Relaxed structures from a DFT study of interstitial H in amorphous Sn-Zn oxide (Sn:Zn = 1:2)

They can include metastable forms and reference structures, such as a clean host or a free molecule. Learned potentials proposed many of the starting structures, and made any amorphous part.

A periodic cell (HO88Sn22Zn44, charge +1), relaxed in r2SCAN:
155
Lattice="12.3919 0 0 0 12.3919 0 0 0 12.3919" pbc="T T T"
O 2.194 2.505 0.211
O 3.365 5.55 0.193
Zn 3.966 9.104 0.181
Sn 8.382 10.457 0.202
O 9.544 12.183 0.437
O 4.603 0.773 0.455
O 2.043 8.703 0.452
Sn 1.641 6.591 0.628
O 7.09 8.924 0.561
Zn 7.956 1.009 0.697
Zn 2.708 0.713 0.761
O 11.862 1.416 0.792
O 6.85 11.709 0.81
O 0.465 4.855 0.978
Zn 3.291 3.793 1.1
O 12.069 7.469 1.107
O 12.259 10.425 1.171
Zn 10.376 2.631 1.309
O 5.441 3.563 1.263
Zn 5.555 5.558 1.407
O 7.607 5.898 1.513
Sn 11.088 5.755 1.565
Sn 10.845 9.059 1.664
Zn 0.192 12.263 1.792
Zn 5.504 0.122 2.052
Zn 7.583 7.828 2.066
O 4.153 9.112 2.07
O 8.916 1.673 2.224
O 10.053 4.255 2.346
O 9.183 10.278 2.284
O 9.571 7.499 2.418
Zn 9.773 12.22 2.422
O 1.822 0.592 2.539
O 2.154 6.896 2.528
Zn 2.243 8.839 2.542
O 3.384 3.021 2.884
Zn 8.336 4.99 3.009
Sn 5.361 3.252 3.287
O 5.05 5.311 3.276
O 6.155 1.33 3.478
O 4.443 11.587 3.469
O 11.388 12.336 3.527
O 6.39 8.041 3.636
O 11.43 8.899 3.624
Zn 1.849 2.284 3.656
O 11.533 6.003 3.681
Sn 5.09 9.687 3.695
O 1.588 10.078 3.835
O 7.293 3.678 3.873
Zn 1.148 6.012 3.862
Zn 2.441 11.78 3.882
Zn 8.305 10.457 3.979
Sn 8.218 1.897 4.127
H 11.341 11.543 4.105
Zn 4.777 6.821 4.314
Sn 10.158 7.472 4.382
O 8.606 12.325 4.435
Zn 10.612 4.453 4.622
O 1.677 4.411 4.731
O 10.044 2.635 4.824
O 8.986 5.84 4.79
O 6.554 10.379 4.937
Zn 4.772 0.507 4.991
O 4.006 8.538 4.96
Zn 11.383 1.221 5.1
O 0.779 1.941 5.196
O 8.91 8.956 5.179
Sn 0.293 9.35 5.156
O 4.737 2.858 5.258
Zn 3.474 4.319 5.263
O 1.198 7.445 5.268
Zn 6.981 8.54 5.565
O 2.931 0.052 5.676
O 11.356 10.758 5.772
O 3.805 6.079 6.025
O 7.852 1.966 6.137
Zn 7.428 12.062 6.123
Zn 0.628 3.691 6.178
Zn 7.728 5.514 6.232
O 11.127 8.038 6.157
O 11.519 4.901 6.41
Sn 2.777 7.832 6.508
O 5.739 0.478 6.663
Zn 1.903 1.315 6.737
Zn 12.328 6.596 6.692
O 6.68 7.19 6.805
O 1.571 9.543 6.793
Sn 6.008 2.5 6.935
Sn 9.881 9.657 6.928
O 6.306 4.457 7.014
O 11.136 1.12 7.093
Zn 9.498 2.226 7.115
Zn 2.652 11.117 7.101
O 8.493 11.108 7.374
Zn 5.012 6.053 7.547
Zn 11.792 11.779 7.517
O 1.465 2.892 7.853
O 4.294 2.295 8.014
O 1.258 7.171 8.007
O 3.975 7.981 8.043
Zn 10.39 5.144 8.115
O 8.547 5.655 8.082
O 1.228 12.261 8.075
O 8.914 8.656 8.34
O 4.113 10.919 8.263
O 11.253 10.113 8.361
O 10.355 3.264 8.524
Zn 4.662 0.35 8.605
Zn 12.023 2.22 8.607
O 7.239 2.376 8.663
Sn 7.494 7.333 8.724
Zn 0.571 9.052 8.801
Zn 7.241 4.329 9.042
Zn 7.53 10.399 8.984
O 3.171 5.234 9.111
O 5.938 5.915 9.268
Sn 3.01 3.042 9.404
O 11.608 5.912 9.364
O 6.267 8.944 9.352
Sn 1.204 5.737 9.486
Sn 4.138 9.36 9.508
O 6.244 12.119 9.685
O 3.087 1.062 9.938
O 1.989 9.986 9.921
Sn 7.778 0.935 9.966
Sn 1.441 12.306 10.121
O 9.663 1.266 10.25
Zn 10.428 10.058 10.271
O 0.169 1.542 10.393
Zn 9.802 3.26 10.414
O 1.337 3.909 10.373
O 11.968 8.765 10.575
O 8.589 10.909 10.564
O 4.492 3.639 10.721
O 8.051 7.36 10.661
O 12.02 11.368 10.741
O 8.172 4.246 10.771
Sn 4.464 5.716 10.759
O 4.218 7.763 10.909
Zn 11.302 7.026 11.028
O 1.091 6.739 11.142
Zn 6.303 8.258 11.322
O 4.687 10.249 11.257
Zn 10.931 0.425 11.539
O 7.04 1.709 11.626
Zn 5.493 11.919 11.617
Sn 0.807 9.93 11.773
Sn 8.103 5.83 11.914
Zn 5.319 2.478 12.039
Sn 0.4 2.964 11.978
O 10.882 3.505 11.966
O 6.014 6.112 12.004
O 1.887 11.711 12.032
O 10.072 6.142 12.248
O 9.962 9.257 12.276

A periodic cell (HO88Sn22Zn44, charge +1), relaxed in HSE06:
155
Lattice="12.3919 0 0 0 12.3919 0 0 0 12.3919" pbc="T T T"
O 2.174 2.516 0.243
O 3.349 5.565 0.187
Zn 3.949 9.092 0.173
Sn 8.402 10.437 0.205
O 2.029 8.699 0.434
O 9.543 12.166 0.436
O 4.601 0.752 0.456
Sn 1.627 6.592 0.63
O 7.099 8.924 0.553
Zn 2.703 0.708 0.744
Zn 7.965 0.987 0.696
O 11.864 1.405 0.782
O 6.866 11.697 0.805
O 0.464 4.87 0.991
Zn 3.257 3.823 1.133
O 12.062 7.465 1.121
O 12.262 10.415 1.163
Zn 10.394 2.631 1.317
O 5.396 3.557 1.28
Zn 5.567 5.536 1.41
O 7.609 5.9 1.499
Sn 11.095 5.755 1.565
Sn 10.854 9.054 1.681
Zn 0.195 12.257 1.792
Zn 5.507 0.107 2.054
Zn 7.589 7.832 2.061
O 4.147 9.149 2.069
O 8.927 1.665 2.231
O 10.07 4.26 2.345
O 9.192 10.278 2.295
O 9.569 7.505 2.432
Zn 9.769 12.216 2.424
O 1.835 0.57 2.538
O 2.147 6.901 2.516
Zn 2.241 8.842 2.531
O 3.372 3.065 2.927
Zn 8.351 4.992 2.997
Sn 5.362 3.245 3.289
O 5.054 5.3 3.294
O 6.151 1.336 3.469
O 4.455 11.579 3.482
O 11.387 12.329 3.529
Zn 1.844 2.257 3.636
O 6.376 8.046 3.631
O 11.432 8.891 3.629
O 11.521 6.011 3.675
Sn 5.082 9.682 3.7
O 7.298 3.664 3.829
O 1.574 10.069 3.837
Zn 1.135 6.027 3.856
Zn 2.453 11.756 3.886
Zn 8.317 10.464 3.994
Sn 8.213 1.901 4.123
H 11.345 11.54 4.107
Zn 4.794 6.829 4.32
Sn 10.16 7.471 4.377
O 8.592 12.341 4.443
Zn 10.609 4.465 4.636
O 1.671 4.443 4.743
O 10.035 2.638 4.834
O 8.989 5.847 4.786
O 6.549 10.377 4.916
Zn 4.777 0.499 5.006
O 4.004 8.551 4.964
Zn 11.388 1.227 5.089
O 0.78 1.951 5.185
Zn 3.485 4.349 5.193
O 8.919 8.947 5.18
Sn 0.293 9.34 5.157
O 4.746 2.866 5.253
O 1.198 7.453 5.274
Zn 6.986 8.556 5.561
O 2.932 0.042 5.682
O 11.357 10.733 5.77
O 3.806 6.1 6.019
O 7.843 1.994 6.13
O 11.123 8.027 6.144
Zn 7.442 12.076 6.136
Zn 0.652 3.701 6.179
Zn 7.733 5.538 6.239
O 11.524 4.9 6.416
Sn 2.776 7.834 6.504
O 5.754 0.503 6.672
Zn 1.876 1.298 6.728
Zn 12.333 6.6 6.693
O 6.688 7.21 6.811
O 1.579 9.535 6.779
Sn 5.997 2.527 6.92
Sn 9.886 9.633 6.926
O 6.298 4.475 6.988
O 11.148 1.107 7.083
Zn 9.528 2.238 7.068
Zn 2.657 11.107 7.116
O 8.496 11.07 7.355
Zn 5.024 6.072 7.532
Zn 11.788 11.757 7.509
O 1.472 2.885 7.848
O 4.312 2.309 8.033
O 1.265 7.154 8.012
O 3.962 8.005 8.035
Zn 10.39 5.136 8.12
O 8.546 5.673 8.083
O 1.22 12.247 8.079
O 8.932 8.629 8.329
O 11.256 10.086 8.348
O 4.114 10.931 8.292
O 10.355 3.252 8.518
Zn 4.676 0.361 8.609
Zn 12.029 2.214 8.596
O 7.2 2.435 8.654
Sn 7.493 7.347 8.722
Zn 0.58 9.041 8.811
Zn 7.238 4.374 9.038
Zn 7.558 10.42 9.004
O 3.156 5.234 9.137
O 5.928 5.932 9.264
O 6.276 8.955 9.334
Sn 3.005 3.045 9.395
O 11.62 5.902 9.363
Sn 1.204 5.73 9.498
Sn 4.151 9.357 9.505
O 6.279 12.162 9.717
O 3.057 1.074 9.925
O 1.991 9.985 9.927
Sn 7.716 1.07 9.986
Sn 1.433 12.298 10.113
O 9.605 1.27 10.268
Zn 10.43 10.018 10.263
O 0.16 1.526 10.387
Zn 9.823 3.268 10.415
O 1.327 3.891 10.358
O 11.977 8.759 10.589
O 8.616 10.813 10.589
O 4.463 3.641 10.727
O 8.035 7.346 10.656
O 12.024 11.36 10.729
O 8.195 4.265 10.76
Sn 4.462 5.712 10.762
O 4.237 7.755 10.897
Zn 11.31 7.009 11.036
O 1.074 6.714 11.152
Zn 6.31 8.264 11.309
O 4.698 10.228 11.251
Zn 10.912 0.405 11.524
Zn 5.508 11.889 11.634
O 7.032 1.776 11.675
Sn 0.8 9.934 11.768
Sn 8.102 5.83 11.91
Sn 0.403 2.933 11.956
O 10.908 3.495 11.965
O 6.015 6.075 11.997
O 1.876 11.71 12.013
Zn 5.277 2.477 12.058
O 10.066 6.128 12.261
O 9.971 9.23 12.317

A periodic cell (HO88Sn22Zn44, charge -1), relaxed in r2SCAN:
155
Lattice="12.3919 0 0 0 12.3919 0 0 0 12.3919" pbc="T T T"
O 2.396 2.45 0.153
Zn 3.939 9.356 0.221
Sn 8.496 10.466 0.199
Zn 8.226 1.162 0.321
O 2.094 8.693 0.282
O 9.805 12.102 0.261
O 4.611 0.7 0.481
O 3.467 5.625 0.452
Sn 1.719 6.708 0.545
O 7.111 9.01 0.59
Zn 2.723 0.553 0.677
O 0.74 4.885 0.713
Sn 11.139 5.412 0.745
O 7.064 11.832 0.705
O 12.03 7.235 0.934
O 12.247 10.178 1.047
O 5.246 3.498 1.302
Zn 3.167 3.846 1.26
Zn 5.341 5.568 1.436
O 12.372 2.287 1.608
O 7.398 6.008 1.564
Sn 10.812 8.838 1.55
Zn 5.703 0.12 1.978
O 8.953 1.566 2.109
O 10.027 4.507 2.066
Zn 7.552 7.934 2.128
O 4.162 9.172 2.094
Zn 10.079 12.278 2.097
Zn 10.63 2.668 2.237
O 9.388 10.279 2.2
O 1.869 0.291 2.417
O 9.475 7.501 2.419
Zn 0.417 11.41 2.402
O 2.061 6.883 2.502
Zn 8.382 5.089 2.931
Zn 1.41 2.123 3.048
O 3.091 3.214 3.102
Zn 2.497 8.643 3.051
Sn 5.371 3.225 3.283
O 4.959 5.263 3.369
O 4.557 11.641 3.415
O 6.219 1.303 3.472
O 11.333 12.102 3.481
O 7.355 3.627 3.6
O 11.438 8.831 3.551
Zn 1 5.993 3.749
O 6.394 8.077 3.732
Sn 5.156 9.739 3.728
O 1.472 10.199 3.782
Zn 2.635 11.805 3.924
Sn 8.244 1.844 4.059
O 11.495 5.924 4.071
O 10.217 2.607 4.244
Zn 9.784 10.769 4.201
Sn 10.144 7.399 4.336
Zn 5.014 6.816 4.464
O 8.658 12.345 4.657
Zn 10.471 4.42 4.828
O 8.908 5.8 4.801
O 3.81 8.614 4.774
Zn 11.372 1.049 4.905
O 0.78 1.9 4.944
Zn 3.308 4.348 4.867
Zn 4.908 0.502 5.001
O 1.249 7.578 5.08
O 9.043 8.971 5.136
Sn 0.219 9.342 5.136
O 4.727 2.816 5.178
O 1.504 4.841 5.215
O 6.269 10.415 5.208
Zn 7.147 8.787 5.624
O 3.04 0.014 5.712
O 11.173 10.613 5.789
O 3.848 6.16 5.919
O 8.037 2.431 6.045
Zn 0.486 3.478 6.08
Zn 7.439 11.772 6.069
O 11.188 7.903 6.154
Zn 7.692 5.561 6.286
Zn 0.046 6.293 6.288
Sn 2.746 7.815 6.436
O 5.986 0.592 6.617
Zn 1.814 1.246 6.555
O 11.383 4.667 6.586
O 11.081 1.086 6.831
Sn 6.079 2.643 6.806
O 6.12 4.615 6.806
O 6.894 7.348 6.791
O 1.508 9.546 6.772
Sn 9.915 9.32 7.059
Zn 2.612 11.09 7.12
Zn 9.467 1.994 7.332
O 8.326 10.551 7.32
Zn 11.667 11.795 7.443
Zn 4.739 5.833 7.608
O 1.432 2.741 7.763
O 1.161 7.065 7.81
O 4.362 2.293 7.921
O 3.857 8.026 8.04
O 1.137 12.227 8.009
Zn 10.3 5.021 8.203
O 8.441 5.563 8.196
O 4.113 10.977 8.239
O 11.258 10.109 8.347
Zn 4.744 0.393 8.44
H 8.767 0.626 8.362
O 7.074 2.667 8.624
Sn 7.43 7.362 8.734
O 9.334 8.2 8.655
Zn 0.599 8.996 8.67
O 10.378 3.109 8.757
O 3.096 5.13 8.821
Zn 12.223 2.597 8.94
Zn 7.407 10.579 9.047
Sn 3.016 3.047 9.23
Zn 7.052 4.461 9.234
O 5.784 5.984 9.248
O 6.271 9.021 9.263
Sn 1.132 5.743 9.364
O 11.536 5.887 9.453
Sn 4.141 9.411 9.485
O 6.3 12.178 9.546
O 3.028 1.091 9.839
Sn 7.734 1.177 9.761
O 2.006 9.975 9.812
Sn 1.457 12.262 10.035
O 1.172 3.804 10.153
Zn 10.429 10.033 10.202
Zn 10.516 7.35 10.418
O 12.109 8.55 10.461
O 8.64 10.835 10.539
Zn 9.755 3.437 10.606
O 12.024 11.284 10.603
O 0.114 1.461 10.658
O 4.303 3.733 10.693
O 7.832 7.394 10.702
Sn 4.214 5.827 10.792
O 9.351 1.535 10.9
O 8.042 4.235 10.92
O 2.045 6.518 10.905
O 4.357 7.889 10.93
Zn 10.886 0.369 11.217
O 4.773 10.36 11.23
Zn 6.252 8.472 11.331
O 6.759 1.619 11.472
Zn 5.671 12.061 11.544
Sn 0.802 9.851 11.652
O 11.116 3.754 11.903
O 9.835 6.256 11.92
O 1.899 11.614 11.909
Zn 5.103 2.493 12.013
O 5.848 5.934 11.981
Sn 7.849 5.871 11.98
Sn 0.556 2.974 12.114
O 9.975 9.124 12.119

A periodic cell (HO88Sn22Zn44, charge -1), relaxed in HSE06:
155
Lattice="12.3919 0 0 0 12.3919 0 0 0 12.3919" pbc="T T T"
O 2.383 2.456 0.166
O 2.086 8.677 0.249
Zn 3.931 9.334 0.223
Sn 8.51 10.464 0.2
Zn 8.226 1.151 0.317
O 9.806 12.094 0.268
O 4.61 0.689 0.477
O 3.47 5.635 0.463
Sn 1.721 6.705 0.536
O 7.126 9.02 0.576
Zn 2.717 0.555 0.678
O 0.734 4.901 0.687
Sn 11.14 5.417 0.725
O 7.076 11.825 0.704
O 12.021 7.23 0.928
O 12.261 10.161 1.048
O 5.245 3.491 1.314
Zn 3.175 3.847 1.265
Zn 5.352 5.548 1.434
O 7.407 6.018 1.542
O 12.372 2.316 1.608
Sn 10.818 8.838 1.556
Zn 5.701 0.117 1.977
O 8.952 1.582 2.107
O 10.053 4.536 2.065
Zn 7.556 7.946 2.118
O 4.15 9.206 2.107
Zn 10.027 12.276 2.117
Zn 10.626 2.689 2.24
O 9.395 10.274 2.2
O 1.864 0.281 2.421
O 9.477 7.519 2.431
Zn 0.402 11.404 2.416
O 2.036 6.899 2.485
Zn 8.39 5.095 2.916
Zn 1.412 2.115 3.05
O 3.11 3.195 3.101
Zn 2.493 8.647 3.056
Sn 5.382 3.22 3.285
O 4.95 5.248 3.383
O 4.567 11.642 3.437
O 6.224 1.316 3.456
O 11.319 12.111 3.476
O 7.359 3.628 3.585
O 11.439 8.829 3.555
Zn 0.989 6.011 3.747
O 6.373 8.088 3.716
Sn 5.138 9.741 3.747
O 1.457 10.195 3.797
Zn 2.635 11.789 3.924
Sn 8.239 1.852 4.052
O 11.492 5.942 4.097
O 10.197 2.623 4.242
Zn 9.798 10.77 4.211
Sn 10.145 7.406 4.336
Zn 5.006 6.821 4.46
O 8.641 12.349 4.621
Zn 3.323 4.364 4.824
Zn 10.464 4.434 4.842
O 8.906 5.814 4.794
O 3.798 8.619 4.78
Zn 11.357 1.068 4.899
O 0.766 1.911 4.947
Zn 4.879 0.537 5.01
O 1.252 7.584 5.09
O 9.05 8.961 5.145
Sn 0.215 9.331 5.144
O 4.75 2.802 5.175
O 1.524 4.847 5.188
O 6.265 10.395 5.21
Zn 7.153 8.771 5.607
O 3.017 0.009 5.718
O 11.178 10.595 5.79
O 3.851 6.181 5.927
O 8.026 2.415 6.036
Zn 7.433 11.765 6.046
Zn 0.524 3.501 6.084
O 11.184 7.911 6.152
Zn 7.695 5.57 6.293
Zn 0.038 6.304 6.287
Sn 2.742 7.814 6.443
O 5.983 0.595 6.613
Zn 1.769 1.228 6.557
O 11.396 4.666 6.587
O 11.053 1.06 6.821
Sn 6.086 2.637 6.807
O 6.128 4.6 6.804
O 6.891 7.348 6.794
O 1.505 9.538 6.769
Sn 9.912 9.318 7.058
Zn 2.605 11.086 7.136
Zn 9.464 1.993 7.338
O 8.346 10.566 7.311
Zn 11.655 11.783 7.445
Zn 4.74 5.807 7.605
O 1.435 2.74 7.766
O 1.173 7.047 7.811
O 4.386 2.295 7.947
O 3.834 8.052 8.042
O 1.121 12.22 8.028
Zn 10.315 5.02 8.208
O 8.451 5.575 8.194
O 11.25 10.095 8.344
O 4.097 10.98 8.268
Zn 4.769 0.383 8.426
H 8.756 0.606 8.393
O 7.095 2.667 8.614
O 9.314 8.202 8.633
Sn 7.425 7.364 8.727
Zn 0.606 9.006 8.675
O 10.384 3.111 8.763
O 3.092 5.109 8.808
Zn 12.234 2.615 8.965
Zn 7.426 10.579 9.041
Sn 3.018 3.044 9.227
Zn 7.07 4.467 9.223
O 5.782 5.98 9.244
O 6.272 9.023 9.245
Sn 1.159 5.735 9.36
O 11.571 5.883 9.447
Sn 4.14 9.407 9.489
O 6.314 12.18 9.557
O 2.995 1.105 9.836
Sn 7.724 1.189 9.766
O 2.008 9.973 9.824
Sn 1.445 12.271 10.042
O 1.177 3.804 10.149
Zn 10.434 10.026 10.205
Zn 10.558 7.327 10.431
O 12.109 8.566 10.469
Zn 9.755 3.421 10.616
O 8.645 10.808 10.551
O 12.03 11.288 10.602
O 0.113 1.466 10.68
O 4.276 3.741 10.7
O 7.813 7.385 10.69
Sn 4.225 5.822 10.799
O 9.338 1.524 10.899
O 8.052 4.247 10.915
O 2.067 6.489 10.903
O 4.369 7.876 10.919
Zn 10.884 0.369 11.23
O 4.787 10.332 11.232
Zn 6.264 8.508 11.306
O 6.758 1.625 11.469
Sn 0.802 9.859 11.649
Zn 5.676 12.045 11.552
O 11.126 3.76 11.901
O 9.829 6.248 11.912
O 1.893 11.615 11.898
Zn 5.105 2.493 12.015
O 5.851 5.893 11.974
Sn 7.843 5.877 11.964
Sn 0.558 2.982 12.12
O 9.982 9.123 12.141

A periodic cell (HO88Sn22Zn44, charge -1), relaxed in r2SCAN:
155
Lattice="12.3919 0 0 0 12.3919 0 0 0 12.3919" pbc="T T T"
O 2.388 2.46 0.214
O 3.364 5.59 0.165
Zn 3.868 9.453 0.248
Sn 8.444 10.445 0.208
Zn 8.227 1.143 0.341
O 2.078 8.705 0.306
O 9.749 12.088 0.253
O 4.612 0.65 0.457
Sn 1.701 6.705 0.603
O 7.046 9.004 0.618
Zn 2.721 0.554 0.689
O 7.02 11.815 0.71
O 12.232 10.235 1.006
O 0.775 4.856 1.091
O 12.06 7.289 1.075
Sn 11.174 5.444 1.219
O 5.202 3.478 1.304
Zn 3.156 3.917 1.264
Zn 5.459 5.514 1.379
O 7.451 6.03 1.567
Sn 10.807 8.887 1.569
O 12.341 2.231 1.672
Zn 5.682 0.119 1.998
O 8.889 1.502 2.148
O 9.815 4.323 2.053
Zn 7.54 7.952 2.147
O 4.142 9.251 2.099
Zn 10.054 12.244 2.091
Zn 10.579 2.554 2.247
O 9.364 10.297 2.245
O 1.885 0.307 2.435
O 9.465 7.529 2.426
Zn 0.411 11.449 2.377
O 2.201 6.864 2.534
Zn 8.276 5.055 2.976
Zn 2.468 8.688 2.993
Zn 1.414 2.14 3.077
O 3.069 3.285 3.131
O 5.019 5.296 3.25
Sn 5.299 3.244 3.307
O 6.152 1.322 3.488
O 4.537 11.659 3.462
O 11.328 12.114 3.468
O 11.46 5.851 3.603
O 11.447 8.829 3.551
O 7.284 3.613 3.687
Zn 1.032 5.974 3.738
O 6.351 8.083 3.724
Sn 5.132 9.758 3.752
O 1.454 10.208 3.764
Zn 2.608 11.809 3.962
Sn 8.202 1.83 4.091
Zn 9.738 10.786 4.202
O 10.194 2.558 4.264
Zn 4.854 6.827 4.314
Sn 10.17 7.387 4.305
Zn 10.505 4.41 4.668
O 3.765 8.586 4.736
O 8.585 12.322 4.653
O 8.96 5.794 4.775
Zn 11.378 1.024 4.914
Zn 4.849 0.545 5.029
O 0.781 1.91 4.978
Zn 3.243 4.287 5.024
O 1.191 7.543 5.086
O 9.008 8.942 5.127
Sn 0.216 9.348 5.128
O 4.669 2.835 5.215
O 1.445 4.859 5.262
O 6.22 10.362 5.278
Zn 7.109 8.707 5.594
O 11.154 10.617 5.748
O 3 0.024 5.751
O 3.831 6.124 5.883
O 8.03 2.391 6.086
Zn 0.416 3.471 6.098
O 11.166 7.857 6.108
Zn 7.366 11.771 6.072
Zn 7.764 5.552 6.268
O 11.328 4.721 6.444
Zn 0.068 6.309 6.405
Sn 2.727 7.791 6.407
O 5.936 0.613 6.641
Zn 1.796 1.278 6.618
O 6.171 4.629 6.722
O 1.518 9.541 6.743
O 11.092 1.053 6.834
Sn 6.071 2.669 6.831
O 6.832 7.305 6.824
Sn 9.887 9.39 6.99
Zn 2.593 11.095 7.172
O 8.333 10.657 7.32
Zn 9.491 1.968 7.35
Zn 5.055 6.153 7.418
Zn 11.669 11.794 7.522
O 1.435 2.825 7.806
O 4.335 2.312 7.922
O 1.223 7.065 7.852
O 3.976 8.022 7.901
Zn 10.303 4.996 8.133
O 1.155 12.268 8.061
O 8.494 5.614 8.157
O 11.262 10.082 8.301
O 4.083 10.973 8.305
H 8.761 0.636 8.389
Zn 4.743 0.391 8.453
O 7.058 2.688 8.649
O 9.257 8.357 8.583
Zn 0.547 8.998 8.674
O 10.408 3.12 8.764
Sn 7.498 7.393 8.766
Zn 12.255 2.675 9.043
Zn 7.374 10.587 9.029
O 3.144 5.24 9.066
Zn 7.208 4.471 9.24
O 5.902 5.959 9.198
Sn 3.06 3.064 9.288
O 11.599 5.797 9.3
O 6.257 9 9.256
Sn 1.191 5.71 9.412
Sn 4.11 9.33 9.46
O 6.297 12.207 9.589
Sn 7.752 1.21 9.787
O 2.023 9.746 9.812
O 3.054 1.121 9.885
Sn 1.423 0.009 10.1
Zn 10.158 9.577 10.134
O 1.259 3.796 10.241
O 11.93 8.684 10.467
O 8.599 10.752 10.545
O 12.118 11.332 10.534
O 0.091 1.525 10.746
Zn 9.895 3.441 10.703
O 4.462 3.651 10.662
Sn 4.448 5.726 10.713
O 7.855 7.449 10.741
O 4.266 7.756 10.827
O 9.411 1.544 10.885
O 8.205 4.329 10.906
Zn 11.299 6.927 10.915
O 1.026 6.609 11.124
Zn 10.837 0.239 11.158
O 4.819 10.239 11.225
Zn 6.195 8.461 11.342
O 6.827 1.668 11.506
Zn 5.665 11.989 11.539
Sn 0.802 9.862 11.605
O 2.003 11.572 11.869
Zn 5.127 2.431 12.042
O 11.205 3.925 12.01
O 5.966 5.924 11.98
Sn 8.021 5.942 12.01
Sn 0.546 3.024 12.238
O 9.996 6.266 12.177
O 9.894 9.101 12.208

A periodic cell (HO88Sn22Zn44, charge -1), relaxed in HSE06:
155
Lattice="12.3919 0 0 0 12.3919 0 0 0 12.3919" pbc="T T T"
O 3.342 5.594 0.145
O 2.392 2.454 0.21
Sn 8.459 10.432 0.219
Zn 8.235 1.124 0.333
O 2.058 8.687 0.276
Zn 3.85 9.425 0.256
O 9.755 12.07 0.257
O 4.618 0.639 0.458
Sn 1.687 6.702 0.583
O 7.06 9.002 0.612
Zn 2.725 0.545 0.691
O 7.038 11.803 0.715
O 0.764 4.844 1.014
Sn 11.181 5.399 1.023
O 12.241 10.197 1.013
O 12.027 7.242 1.098
Zn 3.173 3.912 1.249
O 5.213 3.479 1.301
Zn 5.503 5.495 1.39
O 7.496 6.015 1.528
Sn 10.805 8.87 1.589
O 12.358 2.243 1.654
Zn 5.689 0.113 1.998
O 8.913 1.54 2.134
O 9.971 4.41 2.148
Zn 7.553 7.949 2.14
O 4.123 9.262 2.118
Zn 10.011 12.246 2.106
O 9.367 10.292 2.246
Zn 10.61 2.58 2.278
O 1.882 0.286 2.435
Zn 0.399 11.425 2.396
O 2.168 6.861 2.507
O 9.464 7.539 2.464
Zn 8.333 5.076 2.966
Zn 2.465 8.668 3.025
Zn 1.433 2.124 3.071
O 3.104 3.264 3.117
Sn 5.323 3.243 3.295
O 5.029 5.288 3.257
O 6.159 1.335 3.475
O 4.551 11.65 3.471
O 11.318 12.131 3.46
O 7.31 3.614 3.626
O 11.428 8.859 3.572
Zn 1.024 5.995 3.747
O 6.339 8.091 3.711
Sn 5.117 9.749 3.765
O 1.442 10.198 3.789
O 11.486 5.928 3.89
Zn 2.614 11.787 3.958
Sn 8.205 1.841 4.074
Zn 9.765 10.788 4.207
O 10.179 2.576 4.275
Zn 4.866 6.827 4.323
Sn 10.167 7.404 4.34
O 8.576 12.332 4.612
Zn 10.495 4.429 4.72
O 3.764 8.589 4.749
O 8.931 5.818 4.789
Zn 11.374 1.043 4.913
Zn 4.842 0.554 5.029
O 0.782 1.916 4.976
Zn 3.275 4.293 4.995
O 1.211 7.567 5.092
Sn 0.208 9.344 5.149
O 4.706 2.844 5.204
O 1.488 4.857 5.243
O 9.011 8.944 5.155
O 6.218 10.352 5.267
Zn 7.112 8.703 5.585
O 2.993 0.018 5.75
O 11.163 10.623 5.76
O 3.843 6.143 5.89
Zn 7.37 11.769 6.044
O 8.011 2.383 6.064
Zn 0.464 3.492 6.099
O 11.176 7.91 6.14
Zn 7.749 5.562 6.281
Zn 0.041 6.312 6.363
Sn 2.718 7.782 6.422
O 11.351 4.689 6.493
O 5.936 0.615 6.634
Zn 1.775 1.264 6.616
O 11.073 1.051 6.831
Sn 6.072 2.659 6.831
O 6.177 4.613 6.763
O 6.815 7.311 6.83
O 1.51 9.536 6.756
Sn 9.886 9.409 7
Zn 2.59 11.091 7.176
Zn 9.48 1.973 7.343
O 8.341 10.676 7.315
Zn 5.052 6.155 7.429
Zn 11.664 11.802 7.523
O 1.45 2.82 7.812
O 1.226 7.033 7.836
O 4.353 2.316 7.941
O 3.952 8.038 7.908
Zn 10.299 4.99 8.14
O 1.148 12.263 8.075
O 8.492 5.634 8.166
O 11.241 10.099 8.312
O 4.063 10.973 8.332
Zn 4.756 0.382 8.445
H 8.748 0.606 8.414
O 7.081 2.675 8.634
O 9.229 8.373 8.569
Zn 0.549 9.024 8.668
O 10.399 3.111 8.771
Sn 7.483 7.403 8.757
Zn 12.257 2.69 9.039
Zn 7.381 10.583 9.027
O 3.134 5.237 9.087
Zn 7.193 4.472 9.209
O 5.894 5.966 9.209
O 6.246 9.004 9.243
Sn 3.06 3.066 9.288
O 11.611 5.787 9.286
Sn 1.192 5.712 9.409
Sn 4.098 9.328 9.468
O 6.3 12.202 9.597
Sn 7.738 1.204 9.786
O 2.023 9.737 9.825
O 3.027 1.137 9.881
Sn 1.417 0.017 10.102
Zn 10.156 9.599 10.131
O 1.256 3.798 10.234
O 11.929 8.714 10.463
O 12.127 11.341 10.543
O 8.588 10.728 10.565
O 0.095 1.525 10.745
Zn 9.849 3.415 10.68
O 4.449 3.658 10.662
Sn 4.44 5.729 10.718
O 7.833 7.452 10.723
Zn 11.28 6.962 10.834
O 4.26 7.75 10.816
O 9.389 1.52 10.883
O 8.171 4.325 10.9
O 0.996 6.606 11.116
Zn 10.837 0.24 11.171
O 4.814 10.216 11.236
Zn 6.193 8.488 11.329
O 6.826 1.656 11.5
Sn 0.798 9.87 11.604
Zn 5.672 11.968 11.552
O 1.994 11.575 11.856
Zn 5.135 2.426 12.037
O 11.191 3.86 11.98
O 5.95 5.933 11.986
Sn 7.991 5.948 11.966
O 9.976 6.24 12.071
Sn 0.561 3 12.221
O 9.898 9.082 12.235
